{"formula": "Cu", "sg": "Fm-3m", "case": "(111) cleavage with In replacing Cu atoms at the fracture plane, 6.03 In per nm² or 1 per 3 primitive cells of the plane, neutral cell, cut between atomic planes 2.06 Å apart", "xc": "DFT (r2SCAN)", "remark": "this method missed its lab check", "segregation energy per In atom from the bulk to the relaxed fracture surface (negative for an embrittler) [eV]": -1.28, "change in relaxed work of separation ΔW_sep/W_sep,0 relative to the pure crystal [%]": -39.4}